Bi3Ba6P (P21/c) by r2SCAN+rVV10 → 5p-projected electron count per Ba site in the occupied bands 6.0, Ba 5p-band center vs. VBM (occupied states) -13.39 eV, 6s-projected electron count per Bi site in the occupied bands 1.8, Bi 6s-band center vs. VBM (occupied states) -9.21 eV, 6p-projected electron count per Bi site in the occupied bands 4.9, Bi 6p-band center vs. VBM (occupied states) -0.68 eV
Ag2Mg3Y (P6/mmm) by r2SCAN → 4d-projected electron count per Y site in the occupied bands 2.3, DOS-weighted average of E − EF over occupied Y 4d states -1.45 eV, 4d-projected electron count per Ag site in the occupied bands 9.8, DOS-weighted average of E − EF over occupied Ag 4d states -5.29 eV
Ga6Mg2La (P6/mmm) by r2SCAN → 5d-projected electron count per La site in the occupied bands 2.2, DOS-weighted average of E − EF over occupied La 5d states -2.39 eV, 4f-projected electron count per La site in the occupied bands 0.1, DOS-weighted average of E − EF over occupied La 4f states -1.81 eV, 4s-projected electron count per Ga site in the occupied bands 1.0, DOS-weighted average of E − EF over occupied Ga 4s states -7.04 eV
ScZr4As5 (Immm) by r2SCAN → 4p-projected electron count per As site in the occupied bands 3.9, DOS-weighted average of E − EF over occupied As 4p states -3.93 eV
Mn3Fe(PO4)6 (R3) by r2SCAN+U → 2p-projected electron count per O site in the occupied bands 4.9, DOS-weighted average of E − EF over occupied O 2p states -2.92 eV
Ni14CoMn (Amm2) by r2SCAN → 3d-projected electron count per Mn site in the occupied bands 5.7, DOS-weighted average of E − EF over occupied Mn 3d states -2.66 eV, 3d-projected electron count per Co site in the occupied bands 7.7, DOS-weighted average of E − EF over occupied Co 3d states -2.81 eV, 3d-projected electron count per Ni site in the occupied bands 8.8, DOS-weighted average of E − EF over occupied Ni 3d states -2.35 eV
Ac2SrS4 (I-42d) by r2SCAN+rVV10 → 6d-projected electron count per Ac site in the occupied bands 1.8, 5f-projected electron count per Ac site in the occupied bands 0.5, Ac 5f-band center vs. VBM (occupied states) -2.61 eV, 3p-projected electron count per S site in the occupied bands 4.8, S 3p-band center vs. VBM (occupied states) -1.59 eV
PtPd2HgO6 (Cmmm) by r2SCAN → 5d-projected electron count per Hg site in the occupied bands 9.9, DOS-weighted average of E − EF over occupied Hg 5d states -5.86 eV, 4d-projected electron count per Pd site in the occupied bands 8.0, DOS-weighted average of E − EF over occupied Pd 4d states -4.46 eV, 5d-projected electron count per Pt site in the occupied bands 8.1, DOS-weighted average of E − EF over occupied Pt 5d states -3.25 eV
Zn3CuPd2 (P4/mmm) by r2SCAN → 4d-projected electron count per Pd site in the occupied bands 9.6, DOS-weighted average of E − EF over occupied Pd 4d states -3.36 eV, 3d-projected electron count per Cu site in the occupied bands 9.8, DOS-weighted average of E − EF over occupied Cu 3d states -3.39 eV, 3d-projected electron count per Zn site in the occupied bands 10, DOS-weighted average of E − EF over occupied Zn 3d states -7.58 eV
bcc Hf by r2SCAN → 5d-projected electron count per Hf site in the occupied bands 3.1, DOS-weighted average of E − EF over occupied Hf 5d states -1.31 eV
ZnCm6Si2S14 (P3) by r2SCAN → 3d-projected electron count per Zn site in the occupied bands 10, Zn 3d-band center vs. VBM (occupied states) -6.12 eV, per-atom curium 6d orbital population (occupied states) 1.8, per-atom curium 5f orbital population (occupied states) 7.1, centroid of the occupied Cm 5f PDOS (VBM set to zero) -2.37 eV, 3p-projected electron count per Si site in the occupied bands 2.2
ZnCuRh2Ca4 (P-6m2) by r2SCAN+rVV10 → 4d-projected electron count per Rh site in the occupied bands 9.0, DOS-weighted average of E − EF over occupied Rh 4d states -2.03 eV, 3d-projected electron count per Cu site in the occupied bands 9.8, DOS-weighted average of E − EF over occupied Cu 3d states -3.09 eV, 3d-projected electron count per Zn site in the occupied bands 10, DOS-weighted average of E − EF over occupied Zn 3d states -7.30 eV
Fe2FrSe3 (Cmcm) by r2SCAN+rVV10 → 3d-projected electron count per Fe site in the occupied bands 6.4, Fe 3d-band center vs. VBM (occupied states) -3.07 eV, 4p-projected electron count per Se site in the occupied bands 4.8, Se 4p-band center vs. VBM (occupied states) -2.46 eV
Eu2MgVO6 (C2/m) by r2SCAN → 2p-projected electron count per O site in the occupied bands 4.9, DOS-weighted average of E − EF over occupied O 2p states -3.95 eV
Sr5Ni2Sb (I4/mcm) by r2SCAN → 3d-projected electron count per Ni site in the occupied bands 9.1, DOS-weighted average of E − EF over occupied Ni 3d states -1.29 eV, 5s-projected electron count per Sb site in the occupied bands 1.8, DOS-weighted average of E − EF over occupied Sb 5s states -9.28 eV, 5p-projected electron count per Sb site in the occupied bands 4.9, DOS-weighted average of E − EF over occupied Sb 5p states -2.50 eV
PtNiSc2C (P4/mmm) by r2SCAN → 3d-projected electron count per Sc site in the occupied bands 1.8, DOS-weighted average of E − EF over occupied Sc 3d states -2.81 eV, 3d-projected electron count per Ni site in the occupied bands 8.6, DOS-weighted average of E − EF over occupied Ni 3d states -2.54 eV, 5d-projected electron count per Pt site in the occupied bands 9.1, DOS-weighted average of E − EF over occupied Pt 5d states -3.27 eV